First-principles data

Sr3Al2O6 (space group I4/mmm)
functional: DD-r²SCANH
calculated minimum direct energy gap: 5.252 eV
measured: Sr3Al2O6 (Pa-3): band gap 6.3 eV

Hf2N2S (space group P-3m1)
functional: HSE06 hybrid DFT
calculated minimum direct energy gap: 2.786 eV